Task: estimate the PET-OMat-S (machine-learned potential) result for the neutral Sc vacancy (site 5 of 6) in orthorhombic YSc6GaN8 (Pmm2, No. 25) (supercell size: 32 atoms, reference: pure elements).
Answer: defect formation energy 8.76 eV

Q: What does r2SCAN+SOC give for the neutral Cu vacancy in tetragonal Pd2CuIn (P4/mmm, No. 123) (supercell size: 32 atoms, reference: pure elements)?
A: The defect formation energy is 0.85 eV.

Task: estimate the r²SCAN result for a neutral Mg interstitial in Mg2PbF6 (P-31m) (27-atom cell, from the pure elements).
Answer: defect formation energy 0.91 eV

Task: estimate the r²SCAN result for a neutral B interstitial in VS (P-6m2) (36-atom cell, S-rich).
Answer: defect formation energy 4.09 eV

Q: What does r²SCAN give for a neutral Zr-on-Pt antisite defect (site 1 of 4) in tetragonal Zr2MnPt9 (P4/mmm, No. 123) (supercell size: 24 atoms, reference: pure elements)?
A: The defect formation energy is -1.17 eV.

Q: What does r²SCAN give for the neutral Al vacancy in cubic Cu7Al (Fm-3m, No. 225) (32-atom cell, Al-rich growth conditions)?
A: The defect formation energy is 2.07 eV.

Task: estimate the MACE-MPA-0+D3(BJ) (machine-learned potential) result for the neutral Ag vacancy (6-fold site) in triclinic CsAg3Br6 (P1, No. 1) (supercell size: 30 atoms, reference: pure elements).
Answer: defect formation energy 1.17 eV

Q: What does PET-OMat-S (machine-learned potential) give for a neutral S-on-Se antisite defect (site 1 of 9) in rhombohedral Ta4MoSSe9 (R3m, No. 160) (supercell size: 45 atoms, reference: pure elements) (remark: doubtful: it includes the strain energy of another functional's geometry)?
A: The defect formation energy is -0.38 eV.